Simulation summary

4H-silicon carbide, Sc–vacancy defect pair (Sc_Si–Vac_Si), Si(k) and Si(k) sites, total magnetization 2 μ_B (q = -1) and 3 μ_B (q = -2), metastable structure at q = -2 by DD-r2SCAN + one-dimensional multiphonon theory with HSE06 coupling (remark: the same atoms are lower as another defect; the spin is unsure; a lower electronic state was found; the pair isn't bound at some charges; the carrier changes its orbital on the way; one vibration describes it poorly; such values missed their lab check badly, and real capture can be far faster) => direct MPE electron capture cross section at 300 K (initial charge -1) 4.5e-18 cm²